DFT results

With r²SCAN, we obtain for regular O atom near the a-Al2O3/a-InGaZnO4 interface (1.2 Å into the amorphous Al2O3 from interface 1, total charge +1, reaction: O-H → H on another O, sought towards the channel's middle) (remark: one path at one site in one model; the products have a lower arrangement; not checked against measurements) a reverse reaction barrier of 1.00 eV and a total-energy change from initial to final state of -0.73 eV. Calculations on an N vacancy near the interface of Al2O3 on GaN(0001) (6.1 Å into the GaN from interface 2, the N face, (000-1), of GaN against Al2O3, at a site bonded to 4 Ga, Fermi level at the VBM of GaN, against N2 molecules) with r²SCAN (remark: one site in one model; not checked against measurements) yield a formation energy (q = +2) of 1.85 eV, a formation energy (q = +1) of 1.81 eV, a formation energy (q = 0) of 4.19 eV and a formation energy (q = -1) of 6.73 eV. With transition-state theory on rev-vdW-DF2//r2SCAN+rVV10, we obtain for the reaction Ru(dmbd)(CO)3 → Ru(dmbd)(CO)2* + CO* (Ru(dmbd)(CO)3 = tricarbonyl(2,3-dimethylbutadiene)ruthenium) at a full inhibitor layer of butanethiol (bound by BuSH → C4H9S* + ½ H2; 6.1 per nm²) on clean Cu(111) (1.48 nm² cell, gas at 10 Pa) (remark: not checked against measurements; a surface atom is drawn up, over an unknown barrier; from a constrained structure, not a true saddle; the final products' energy is unknown; with estimated vibrations) a log10 of the net turnover frequency in s⁻¹ at 150 °C, neglecting competing reactions of -56.5, a log10 of the net turnover frequency in s⁻¹ at 250 °C, neglecting competing reactions of -46.4 and a log10 of the net turnover frequency in s⁻¹ at 350 °C, neglecting competing reactions of -39.5. With r2SCAN ΔSCF on HSE06 geometries, we obtain for the mean line of the regular Si atoms inside the amorphous SiO2 on the channel's lower face in a stack of aluminum-doped HfO2/SiO2 on (001) silicon (remark: one small model of the interface; the frozen core made Si's shifts 12% too large in test molecules; includes this model's interface dipole) a Si 2p XPS peak shift towards higher binding energy from the average position inside the elemental silicon of 4.10 eV. With HSE06 ΔSCF on r2SCAN geometries, we obtain for a complex of the carbon self-interstitial and an interstitial nitrogen atom in 4H-SiC (4H polytype, charge +1, on the Si site with 4 C at 1.89 to 1.90 Å and the C site with 4 Si at 1.88 to 1.90 Å, atom: N with 1 C at 1.43 Å and 3 Si at 1.82 to 1.89 Å, part of the defect) (remark: such values missed their lab check) a N 1s core-level shift with respect to N_C in the +1 charge state of 0.08 eV. Calculations on a Si atom (in Cl2HSi; bonded to H and 2 Cl, and to O of the surface) of reacted SiHCl3 (split into Cl2HSi (on O and Zn) and Cl (on Ga)) on bare amorphous InGaZnO4 (coverage 0.86 per nm²) with r2SCAN ΔSCF on r2SCAN+rVV10 geometries (remark: its lab check passed, but had no case like this; one small patch, and a learned potential made the glass; other products may be lower) yield a BE(Si 2p3/2) relative to E_vac of the surface prior to adsorption (single-line experimental calibration) of 108.65 eV. Calculations on a Cl atom (in Cl3Hf; bonded to Hf, and to Ti of the surface; one of 2 alike) of the adsorbed product of the step HfCl4 → HfCl3* + Cl* on bare anatase TiO2(101) (coverage 0.86 per nm²) with r2SCAN on r2SCAN+rVV10 geometries (remark: the product may have lower forms) yield a ground-state partial charge on Cl from Bader analysis of -0.62 e, a final-state partial charge on Cl from Bader analysis, including the charge of the core hole of 0.05 e, an adsorbate's uptake of Bader electrons in response to core ionisation (overstates the charge transfer) of 0.24 and an initial-state Cl 2p3/2 CLS range over like atoms (max − min) of 0.26 eV. Calculations on gas-phase Zr(SH)2⁺ production via e⁻ + Zr(SH)3 → Zr(SH)2⁺ + SH + 2e⁻ with PBE0-D3(BJ)//ωB97X-D3(BJ) (remark: not checked against measurements) yield a 0 K thermochemical threshold energy of 10.74 eV.